Mg3Rh3In (R-3m), Co substituting for Rh, 16.7% Co; GGA-PBEsol; density of states within about 0.4 eV of the Fermi level: 0.485 states/eV per atom
Li4NCl (C2/m), Pb substituting for Li (6-fold site), under -1.5% of biaxial strain in the (10-10) plane (on the ordered crystal's own axes), 1 in 16; r²SCAN; computed gap between filled and empty levels: 0.660 eV
tetragonal NaCoBa$_{2}$N (P4/mmm, no. 123); GGA-PBEsol; computed band gap: 0.00 eV
Au2GeBi2 (P-1), (010) surface, 18.0 Å film; DFT-LDA (remark: doubtful: it includes the strain energy of another functional's geometry); surface energy: 0.85 J/m2
monoclinic GaIn$_{5}$P$_{6}$ (C2, no. 5), neutral vacancy on the phosphorus sublattice (site 1 of 3), supercell of 36 atoms; GGA-PBEsol (remark: doubtful: it relaxed to a cell whose proportions differ from the given one's by over 8%); net spin moment of the cell: 0.146 μB; largest spin moment on one atom: 0.011 μB
Zr$_{3}$S$_{2}$Se$_{4}$, two-dimensional crystal; r²SCAN+rVV10; ionization potential: 6.11 eV
rhombohedral Ag$_{6}$Au$_{8}$Pt (R$\bar{3}$, no. 148); r²SCAN; volume: 17.7 Å³/atom
monoclinic ordered Ga$_{0.4}$Al$_{0.6}$Sb$_{0.4}$P$_{0.6}$ (Cm, no. 8); HSE; formation energy: -0.45 eV/atom
monoclinic In$_{3}$Pt$_{2}$Rh$_{2}$Sc (Cm, no. 8); HSEsol (remark: doubtful: the cells may differ in a second way, such as a distortion that only some of them made, so their differences needn't come from the stated change); density of states within about 0.4 eV of the Fermi level: 0.277 states/eV per atom
trigonal PdLiRbF$_{6}$ (P312, no. 149), neutral vacancy on the fluorine sublattice, supercell of 27 atoms; optB86b-vdW; computed widest gap near the Fermi level: 0.994 eV; computed gap between filled and empty levels: 0.994 eV
monoclinic Co$_{9}$Mg$_{2}$Ca (C2/m, no. 12), zinc replacing magnesium, 1 out of 6; GGA-PBEsol; lattice constant a: 8.337 Å; lattice constant b: 4.813 Å; lattice constant c: 8.202 Å; mean distance from the doped site to its 16 nearest neighbours: 2.834 Å; change in volume per atom: -0.710 %
(100) orthorhombic CdMg$_{2}$S$_{2}$Se surface (Cmc2$_{1}$, no. 36), 18.5-Å-thick slab; GGA-PBEsol; electron affinity: 3.75 eV